DFT results

Within PBE0-D3(BJ) on r²SCAN+rVV10 geometries, the reaction La-O + NH3 → La-NH2 + H-O of one molecule with one La-O bond in La<sub>2</sub>Hf<sub>2</sub>O<sub>7</sub> in the amorphous state (at one 2.55 Å bond picked as typical, with the attacked La bonded to 8 O, and the leaving O to 1 Hf and 3 La at angles of 90°, 102° and 103° to the bond) (remark: a learned potential made the glass; a higher saddle may lie on the way) is found to have a computed gap of the cell at Γ (at the transition state) of 5.71 eV. The reaction B-O + H2S → B-SH + H-O of one molecule with one B-O bond in B/P co-doped amorphous silica (3 B and 2 P per 14 Si, Si<sub>28</sub>B<sub>6</sub>P<sub>4</sub>O<sub>75</sub> supercell) (at one 1.36 Å bond picked as typical, with the attacked B bonded to 3 O, and the leaving O to 1 B and 1 Si at an angle of 137° to the bond) was studied in PBE0-D3(BJ) on r²SCAN+rVV10 geometries (remark: the glass is a bond-switching model), where its computed gap of the cell at Γ (before the molecule comes) equals 7.73 eV and its computed gap of the cell at Γ (with the molecule beside it, before it reacts) equals 6.86 eV. The reaction Si-O + H2S → Si-SH + H-O of one molecule with one Si-O bond in fluorosilicate glass (SiOF) with 7% F (modelled as Si36F8O68) (at one 1.62 Å bond picked for a low transition state, with the attacked Si bonded to 1 F and 3 O, and the leaving O to 2 Si at an angle of 122° to the bond) was studied in PBE0-D3(BJ) on r²SCAN+rVV10 geometries (remark: the glass is a bond-switching model), where its computed gap of the cell at Γ (before the molecule comes) equals 8.41 eV, its computed gap of the cell at Γ (with the molecule beside it, before it reacts) equals 6.07 eV, its computed gap of the cell at Γ (at the transition state) equals 7.06 eV and its computed gap of the cell at Γ (in the product) equals 6.58 eV. The reaction Si-O + H2S → Si-SH + H-O of one molecule with one Si-O bond in Si<sub>2</sub>N<sub>2</sub>O in the amorphous state (at one 1.61 Å bond picked as typical, with the attacked Si bonded to 1 O and 3 N, and the leaving O to 2 Si at an angle of 163° to the bond) was studied in PBE0-D3(BJ) on r²SCAN+rVV10 geometries (remark: a learned potential made the glass), where its computed gap of the cell at Γ (before the molecule comes) equals 5.38 eV, its computed gap of the cell at Γ (with the molecule beside it, before it reacts) equals 5.41 eV and its computed gap of the cell at Γ (in the product) equals 5.20 eV. The reaction Y-O + HCl → Y-Cl + H-O of one molecule with one Y-O bond in Y<sub>2</sub>O<sub>3</sub> in the amorphous state (at one 2.23 Å bond picked as typical, with the attacked Y bonded to 6 O, and the leaving O to 4 Y at angles of 104°, 110° and 115° to the bond) was studied in PBE0-D3(BJ) on r²SCAN+rVV10 geometries (remark: a learned potential made the glass), where its computed gap of the cell at Γ (before the molecule comes) equals 5.96 eV. Within PBE0-D3(BJ) on r²SCAN+rVV10 geometries, the reaction Si-Si + H2S → Si-SH + H-Si of one molecule with one Si-Si bond in amorphous hydrogenated silicon with 10 at.% hydrogen content (simulated as H<sub>12</sub>Si<sub>108</sub>) (at one 2.29 Å bond picked as typical, with the attacked Si bonded to 1 H and 3 Si, and the leaving Si to 4 Si at angles of 103°, 113° and 123° to the bond) (remark: a learned potential made the glass) is found to have a computed gap of the cell at Γ (before the molecule comes) of 2.23 eV and a computed gap of the cell at Γ (with the molecule beside it, before it reacts) of 2.23 eV. Within PBE0-D3(BJ) on r²SCAN+rVV10 geometries, the reaction Si-H + HBr → Si-Br + H2 of one molecule with one Si-H bond in Si-rich a-SiN:H with 13 at.% H (Si<sub>52</sub>N<sub>56</sub>H<sub>16</sub> model) (at one 1.48 Å bond picked as typical, with the attacked Si bonded to 1 H, 2 N and 1 Si, and the leaving H to 1 Si) (remark: the glass is a bond-switching model; the highest of 3 saddles; a higher saddle may lie on the way) is found to have a computed gap of the cell at Γ (at the transition state) of 4.22 eV. Within PBE0-D3(BJ) on r²SCAN+rVV10 geometries, the reaction Ti-O + H2S → Ti-SH + H-O of one molecule with one Ti-O bond in TiO<sub>2</sub> in the amorphous state (at one 2.08 Å bond picked for a low transition state and for a low product, with the attacked Ti bonded to 5 O, and the leaving O to 2 Ti at an angle of 143° to the bond) (remark: a learned potential made the glass) is found to have a computed gap of the cell at Γ (before the molecule comes) of 4.97 eV and a computed gap of the cell at Γ (with the molecule beside it, before it reacts) of 4.43 eV. The reaction Si-O + NH3 → Si-NH2 + H-O of one molecule with one Si-O bond in La<sub>2</sub>Si<sub>2</sub>O<sub>7</sub> in the amorphous state (at one 1.63 Å bond picked for a low transition state, with the attacked Si bonded to 4 O, and the leaving O to 1 Si and 2 La at angles of 100° and 130° to the bond) was studied in PBE0-D3(BJ) on r²SCAN+rVV10 geometries (remark: a learned potential made the glass), where its computed gap of the cell at Γ (before the molecule comes) equals 6.59 eV, its computed gap of the cell at Γ (with the molecule beside it, before it reacts) equals 6.79 eV and its computed gap of the cell at Γ (in the product) equals 6.80 eV. Within PBE0-D3(BJ) on r²SCAN+rVV10 geometries, the reaction Ga-O + HF → Ga-F + H-O of one molecule with one Ga-O bond in Ga<sub>2</sub>O<sub>3</sub> in the amorphous state (at one 1.78 Å bond picked for a low product, with the attacked Ga bonded to 4 O, and the leaving O to 2 Ga at an angle of 140° to the bond) (remark: a learned potential made the glass; the molecule falls apart with no barrier; the attacked bond doesn't fully break) is found to have a computed gap of the cell at Γ (in the product) of 4.50 eV. The reaction In-O + H2 → In-H + H-O of one molecule with one In-O bond in InGaZnO<sub>4</sub> in the amorphous state (at one 2.18 Å bond picked as typical, with the attacked In bonded to 5 O, and the leaving O to 1 Ga, 1 Zn and 1 In at angles of 114° and 126° to the bond) was studied in PBE0-D3(BJ) on r²SCAN+rVV10 geometries (remark: a learned potential made the glass; reducing the cations instead may be far more favourable), where its computed gap of the cell at Γ (at the transition state) equals 3.34 eV and its computed gap of the cell at Γ (in the product) equals 3.09 eV. Within PBE0-D3(BJ) on r²SCAN+rVV10 geometries, the reaction In-O + H2S → In-SH + H-O of one molecule with one In-O bond in In<sub>2</sub>O<sub>3</sub> in the amorphous state (at one 2.36 Å bond picked for a low transition state, with the attacked In bonded to 6 O, and the leaving O to 4 In at angles of 93°, 93° and 134° to the bond) (remark: a learned potential made the glass; the molecule falls apart with no barrier) is found to have a computed gap of the cell at Γ (in the product) of 2.38 eV. Within PBE0-D3(BJ) on r²SCAN+rVV10 geometries, the reaction Si-O + HF → Si-F + H-O of one molecule with one Si-O bond in Y<sub>2</sub>Si<sub>2</sub>O<sub>7</sub> in the amorphous state (at one 1.64 Å bond picked for a low transition state, with the attacked Si bonded to 4 O, and the leaving O to 1 Si and 2 Y at angles of 106° and 147° to the bond) (remark: a learned potential made the glass; the molecule splits at another bond first) is found to have a computed gap of the cell at Γ (in the product) of 6.58 eV.